PBE gives a sheet of WVSe3S (remark: doubtful: it includes the strain energy of another functional's geometry) a mixing enthalpy ΔH_mix with respect to WVS4 and WVSe4 in the same 2D structure of -0.866 meV/atom. PET-OMat-S (machine-learned potential) predicts that a 2D slab of WVSe2S2 has a mixing enthalpy ΔH_mix with respect to WVS4 and WVSe4 in the same 2D structure of -5.242 meV/atom.